Computed values

In2B2N3P in P3m1; r²SCAN+D3(BJ); formation energy: 0.26 eV/atom
CdSbSe3 in C2/m; revPBE+D3(BJ) (remark: doubtful: it includes the strain energy of another functional's geometry); formation energy: -0.17 eV/atom
Ti2SeS in Imm2, No. 44; r2SCAN; formation energy: -1.44 eV/atom
magnesium gold tin sulfide MgAu2SnS4 in I-4, No. 82; PET-OMAD-S (machine-learned potential); formation energy: -0.41 eV/atom